ilmenite-type cobalt titanate / r²SCAN / total magnetic moment per atom 0.0 μ_B/atom
CaIrSn2 [Cmcm] / r²SCAN / total magnetic moment per atom 0.0 μ_B/atom
LiMgPtGe [F-43m, No. 216] / r²SCAN / total magnetic moment per atom 0.0 μ_B/atom
zinc tantalate (ZnTa2O6) [Imm2, No. 44] / r²SCAN / total magnetic moment per atom 0.0 μ_B/atom